Calculated properties

Q: What does r2SCAN+D3(BJ) give for Se3Cl2 (space group P2_1/c) (under uniaxial strain of +2.4% in the [100] direction)?
A: The average volume per atom is 26.6 Å3/atom.

Q: What does PBE give for Pb3ZrTi2O9 (space group P4mm)?
A: The m_e* is 0.96 m₀.